- layered hexagonal AlN co-doped with 25 cat% Ca and 25 cat% Si, held flat, stress-free, one quasi-random Al24Ca12Si12N48 cell: HSE06 on r²SCAN+rVV10 geometries (remark: this method missed its lab check) calculated Eg (counting any defect levels) 3.1 eV
- non-polar orthorhombic (Pbcn) HfO2 with Ce on 12.5% of the cation sites, with the dopants filling adjacent cation planes in turn, normal to the polar phase's a axis, stress-free, Hf28Ce4O64 cell: r²SCAN+rVV10 (remark: not checked against measurements) calculated Eg (counting any defect levels) 2.5 eV
- vacancy-compensated, anion-doped Pca2₁ ZrO2 with N on 6.25% of anion sites and 3.12% of O sites empty, stress-free, Zr32O58N4 cell: PBEsol (remark: not checked against measurements; the polar phase is strongly distorted; a more distorted form of the stress-free polar phase is lower) calculated Eg (counting any defect levels) 3.1 eV
- Ce-doped orthorhombic Pbcn HfO2 with 6.25% of cation sites doped, clamped to the polar phase's (001) plane at -1% biaxial strain, in its own lowest orientation, one quasi-random Hf30Ce2O64 cell: PBEsol (remark: not checked against measurements) calculated Eg (counting any defect levels) 2.2 eV
- wurtzite Al0.75Sc0.25N with O on 6.25% of the anion sites and compensating vacancies on 2.08% of the cation sites, stress-free, one quasi-random Al35Sc12N45O3 cell, uniform polarization reversal through the layered hexagonal structure: HSE06 on r²SCAN+rVV10 geometries calculated Eg (at the transition state) 3.4 eV
- monoclinic P21/c ZrO2 with 12.5% cation-site Nd doping and 3.12% of O sites vacant for charge compensation, stress-free, one quasi-random Zr28Nd4O62 cell: HSE06 (remark: not checked against measurements; 4f levels left out) calculated Eg (counting any defect levels) 5.2 eV
- Sm-substituted Pbca HfO2 (antipolar orthorhombic), Sm/(all cations) = 18.8%, compensating O vacancy site fraction = 4.69%, stress-free, one quasi-random Hf26Sm6O61 cell: HSE06 on r²SCAN+rVV10 geometries (remark: not checked against measurements; a more distorted form of the stress-free antipolar phase is lower; 4f levels left out) calculated Eg (counting any defect levels) 5.5 eV
- cell of 16 MgO formula units in the NaCl structure with 4 Be substituting for Mg, one quasi-random cell, (001) film at -2% biaxial strain, space group P1: DD-PBE0 on r²SCAN+rVV10 geometries (remark: not checked against measurements) calculated Eg 8.1 eV
- antipolar orthorhombic (Pbca) ZrO2 with Si on 12.5% of the cation sites, with the dopants clustered on neighbouring sites, stress-free, Zr28Si4O64 cell: HSE06 on r²SCAN+rVV10 geometries (remark: not checked against measurements) calculated Eg (counting any defect levels) 5.0 eV
- zinc blende Al0.75Sc0.25N with Hf on 6.25% of the cation sites and compensating vacancies on 2.08% of the cation sites, stress-free, one quasi-random Al32Sc12Hf3N48 cell: HSE06 on r²SCAN+rVV10 geometries (remark: this method missed its lab check) calculated Eg (counting any defect levels) 2.8 eV
- tetragonal (P42/nmc) Hf0.75Zr0.25O2 with Sc on 6.25% of the cation sites and compensating vacancies on 1.56% of the O sites, stress-free, one quasi-random Hf23Zr7Sc2O63 cell: HSE06 (remark: not checked against measurements) calculated Eg (counting any defect levels) 5.8 eV
- tolbachite (CuCl2) (C2/m): RPBE//rev-vdW-DF2 (remark: open d shells are described poorly without a U; on a k-mesh that can miss the band edges) calculated Eg 0.2 eV
- WS2 monolayer on a polar CuInP2S6 monolayer, 2×2 on 1×1 cells, the polar layer strained to fit, the polar layer's dipole away from WS2, which lies on its side without the Cu: r²SCAN+rVV10 (remark: not checked against measurements) calculated Eg 0.9 eV
- layered hexagonal GaN co-doped with 4.17 cat% Mg and 4.17 cat% Hf, held flat, stress-free, one quasi-random Ga44Mg2Hf2N48 cell: HSE06 on r²SCAN+rVV10 geometries (remark: this method missed its lab check) calculated Eg (counting any defect levels) 2.7 eV
- monoclinic P21/c HfO2 with 9.38% cation-site Ba doping and 4.69% of O sites vacant for charge compensation, stress-free, one quasi-random Hf29Ba3O61 cell: LDA (remark: not checked against measurements) calculated Eg (counting any defect levels) 3.3 eV
- polar orthorhombic HfO2 with Zr substituting for 50% of the cations, stress-free, one quasi-random Hf16Zr16O64 cell, lowest unconstrained path found for polarization reversal in 32 formula units: HSE06 on r²SCAN+rVV10 geometries calculated Eg (at the transition state) 5.7 eV